Calculated properties

When an F atom (bonded to Si of the surface; one of 3 alike) of reacted NF3 (split into N (on Co and Si) and 3 × F (on Si)) on bare CoSi2(111) slab whose topmost trilayer is Si–Co–Si (areal coverage of 0.91 per square nanometer) is calculated with r2SCAN on r2SCAN+rVV10 geometries (remark: other products may be lower), the Bader charge of F (ground state) is -0.85 e, the Bader charge of F (with the core hole, counting its charge) is -0.08 e, the adsorbate's gain of Bader electrons with the core hole (which overstates the charge transfer) is 0.27 and the range of the initial-state F 1s shifts over the like atoms (highest less lowest) is 0.13 eV.
We ran HISS on interstitial H in amorphous In-Ga-Zn oxide (In:Ga:Zn = 5:1:6) (remark: a learned potential made the glass; not checked against measurements; some of its traps are shallow in r2SCAN, and may ionise in a larger cell) and found that its standard deviation over sites of the transition level (+1/-1) is 0.21 eV and its standard deviation over sites of the transition level (+1/-1, after any downhill hop at each charge) is 0.19 eV.
We ran DD-RSH-CAM on the point defect Sn(Ta) in ferroelectric LiTaO3 (remark: this method missed its lab check on levels) and found that its zero phonon line (electron capture at charge 0) is 4.70 eV, its relaxation energy (electron capture at charge 0) is 1.69 eV, its mean phonon energy (electron capture at charge 0) is 54 meV, its lower bound on the Huang Rhys factor (electron capture at charge 0) is 31.1, its classical barrier to nonradiative capture (electron capture at charge 0) is 1.34 eV and its emission peak if radiative (electron capture at charge 0) is 3.01 eV.
We ran r2SCAN+rVV10//rev-vdW-DF2 on the reaction CHNH2* → NH2* + CH* on Al-terminated γ-TiAl(110) (remark: not checked against measurements; the slab's lower magnetic state isn't used) and found that its reaction energy (each species adsorbed separately) is -1.46 eV.
We ran HSE06-D3(BJ)//r2SCAN+rVV10 on the etch step (*Ge)2GeCl2 + HCl(g) → (*Ge)GeCl3 + *GeH (HCl breaking the Ge-Ge back bond; once the site has reacted with 1 Cl2) on Si0.5Ge0.5(100)-(2×1) surface, each dimer atom capped by one Cl (at a site where one Ge atom starts bonded to Cl at 2.14, Cl at 2.25, Ge at 2.43, Ge at 2.53 Å, 1.22 nm² cell) (remark: r2SCAN+rVV10 missed its lab check on barriers; includes the strain of a crowded layer; one random arrangement of the alloy) and found that its activation barrier (from the adsorbed state) is 1.32 eV, its transition-state energy (relative to the separated reactants) is 1.03 eV and its reverse barrier is 1.69 eV.
We ran ωB97X-D3(BJ) on gaseous TeHI (name: hydridoiodotellurium) and found that its Hirshfeld charge on the Te atom is 0.06 e, its Hirshfeld charge on the H atom is 0.01 e and its Hirshfeld charge on the I atom is -0.07 e.
When an O atom (bonded to 1 Ga and 3 Zn; 3.00 Å from the defect) at interstitial H (charge -1; as H on metal; nearest metals Ga at 1.6 Å, Zn at 1.9 Å, Zn at 2.6 Å, Ga at 2.7 Å and Ga at 3.1 Å) in amorphous 1:3:6 indium-gallium-zinc oxide is calculated with DFT (r2SCAN) (remark: such values missed their lab check; a learned potential made the glass; usually not the lowest form at this charge), the quadrupole coupling C_Q of ¹⁷O is 2.53 MHz and the field-gradient asymmetry η is 0.60.
We ran r2SCAN+rVV10 on the point defect H(i) in trigonal Te and found that its Bader charge of the H atom (defect charge +1) is -0.15 e and its Bader charge of the H atom (defect charge -1) is -0.10 e.
We ran RPBE + defect scattering theory on interstitial P in NbSi2 (P6222) (remark: not checked against measurements) and found that its residual resistivity in the dilute limit (averaged over directions) is 63.1 μΩ cm per at.%.
We ran PBE0-D3(BJ)//ωB97X-D3(BJ) on the gas-phase dissociative ionization e⁻ + Mo(NtBu)(NH2)2 → Mo(NtBu)(NH2) + NH2⁺ + 2 e⁻ (remark: not checked against measurements; a ground state's spin is unsure) and found that its thermochemical threshold energy at 0 K is 14.31 eV.
We ran DFT (PBEsol) on the tetragonal (P42/nmc) phase of HfO2 doped with Ca on 6.25% of cation sites, with 3.12% of the O sites vacant for charge compensation (in-plane lattice fixed to the polar phase's (001) plane at +2% biaxial strain, most stable orientation of this phase, one Hf30Ca2O62 special quasirandom structure) (remark: not checked against measurements; the tetragonal cell is distorted, and is tetragonal only on average) and found that its shortest edge of the pseudocubic cell is 5.023 Å, its middle edge of the pseudocubic cell is 5.122 Å and its longest edge of the pseudocubic cell is 5.343 Å.
We ran r2SCAN with semicore states on an O atom (bonded to 3 Ga at 1.87 to 2.01 Å) in amorphous 3:1:2 indium-gallium-zinc oxide (non-defective cell, melt-quench realization 3) (remark: such values missed their lab check; a learned potential made the glass) and found that its quadrupole coupling C_Q of ¹⁷O is 5.08 MHz.